{"compound": "(10-10) Zr3RuRh2 surface", "space_group": "P-3m1, No. 164", "system": "film 15.9 angstroms in thickness", "method": "HSE", "remark": "doubtful: it includes the strain energy of another functional's geometry", "surface energy per unit area [J m⁻²]": 1.72}
{"compound": "rubidium hexafluorobismuthate (RbBiF6)", "space_group": "R-3, No. 148", "system": "(11-20) surface, film 15.7 angstroms in thickness", "method": "r2SCAN+SOC", "surface energy per unit area [J m⁻²]": 0.12}
{"compound": "Zr2Pt2AlBi", "space_group": "I-42d", "system": "(110) surface, 11.2 Å film", "method": "GGA-PBEsol", "surface energy per unit area [J m⁻²]": 1.77}
{"compound": "CsScCdCl6", "space_group": "P312", "system": "(11-20) surface, 13.3 Å film", "method": "r2SCAN+SOC", "remark": "doubtful: it includes the strain energy of another functional's geometry", "surface energy per unit area [J m⁻²]": 0.19}
{"compound": "(100) BaCuPS4 surface", "space_group": "I-4, No. 82", "system": "film 10.1 angstroms in thickness", "method": "r²SCAN", "surface energy per unit area [J m⁻²]": 0.19}
{"compound": "(010) IrAl3 surface", "space_group": "Pnma, No. 62", "system": "film 11.5 angstroms in thickness", "method": "HSE", "remark": "doubtful: it includes the strain energy of another functional's geometry", "surface energy per unit area [J m⁻²]": 1.65}
{"compound": "(111) AuCu3-type YTl3 surface", "space_group": "Pm-3m, No. 221", "system": "film 5.4 angstroms in thickness", "method": "PET-MAD-S 1.6 (machine-learned potential)", "surface energy per unit area [J m⁻²]": 0.73}
{"compound": "(100) ordered AgTe0.5S0.5 surface", "space_group": "Cmc21, No. 36", "system": "film 6.7 angstroms in thickness", "method": "LDA", "remark": "doubtful: it includes the strain energy of another functional's geometry", "surface energy per unit area [J m⁻²]": 0.33}
{"compound": "(100) ZrTiPd surface", "space_group": "P4/nmm, No. 129", "system": "film 7.9 angstroms in thickness", "method": "PET-OMAD-S (machine-learned potential)", "surface energy per unit area [J m⁻²]": 2.07}
{"compound": "(100) ordered Hg0.5Zn0.5Se surface", "space_group": "Pna21, No. 33", "system": "film 10.7 angstroms in thickness", "method": "GGA-PBEsol", "surface energy per unit area [J m⁻²]": 0.25}
{"compound": "Pd2Al", "space_group": "Pnma", "system": "(100) surface, 10.8 Å film", "method": "WC", "remark": "doubtful: it includes the strain energy of another functional's geometry", "surface energy per unit area [J m⁻²]": 1.94}
{"compound": "(100) V3B2 surface", "space_group": "P4/mbm, No. 127", "system": "film 8.5 angstroms in thickness", "method": "LDA", "remark": "doubtful: it includes the strain energy of another functional's geometry", "surface energy per unit area [J m⁻²]": 4.49}
{"compound": "(010) TlHgCl3 surface", "space_group": "Pnma, No. 62", "system": "film 4.3 angstroms in thickness", "method": "r²SCAN", "remark": "doubtful: it includes the strain energy of another functional's geometry", "surface energy per unit area [J m⁻²]": 0.14}
{"compound": "HfZrB4", "space_group": "P6/mmm", "system": "(11-20) surface, 4.7 Å film", "method": "HISS+SOC", "remark": "doubtful: it includes the strain energy of another functional's geometry", "surface energy per unit area [J m⁻²]": 3.89}
{"compound": "(10-10) CrRu3 surface", "space_group": "P63/mmc, No. 194", "system": "film 11.5 angstroms in thickness", "method": "rev-vdW-DF2", "remark": "doubtful: it includes the strain energy of another functional's geometry", "surface energy per unit area [J m⁻²]": 2.89}
{"compound": "(100) CdHg2SSe2 surface", "space_group": "Cmc21, No. 36", "system": "film 12.8 angstroms in thickness", "method": "Stillinger-Weber (force field)", "surface energy per unit area [J m⁻²]": 0.55}
{"compound": "Ba2CaB2S6", "space_group": "C2/m", "system": "(100) surface, 5.0 Å film", "method": "GGA-PBEsol", "surface energy per unit area [J m⁻²]": 0.52}
{"compound": "(010) La3Au2Si4 surface", "space_group": "C2/m, No. 12", "system": "film 4.2 angstroms in thickness", "method": "GGA-PBEsol", "surface energy per unit area [J m⁻²]": 1.31}
{"compound": "(001) SrLaCo surface", "space_group": "Cmcm, No. 63", "system": "film 3.9 angstroms in thickness", "method": "GGA-PBEsol", "surface energy per unit area [J m⁻²]": 0.64}
{"compound": "(110) ScCoPtGa surface", "space_group": "F-43m, No. 216", "system": "film 6.5 angstroms in thickness", "method": "PET-OMat-S (machine-learned potential)", "surface energy per unit area [J m⁻²]": 1.32}
{"compound": "(010) Ag2MnCr2S6 surface", "space_group": "C2/m, No. 12", "system": "film 15.4 angstroms in thickness", "method": "r²SCAN", "surface energy per unit area [J m⁻²]": 0.69}
{"compound": "(110) Lu2Zr2O7 surface", "space_group": "C2/m, No. 12", "system": "film 10.9 angstroms in thickness", "method": "SevenNet-0 (machine-learned potential)", "surface energy per unit area [J m⁻²]": 1.10}
{"compound": "Ag2TeS2Se", "space_group": "Cmc21", "system": "(010) surface, 8.4 Å film", "method": "MS1", "remark": "doubtful: it includes the strain energy of another functional's geometry", "surface energy per unit area [J m⁻²]": 0.01}
{"compound": "W3Mo2Ni", "space_group": "Amm2", "system": "(010) surface, 9.7 Å film", "method": "EAM (force field)", "surface energy per unit area [J m⁻²]": 2.64}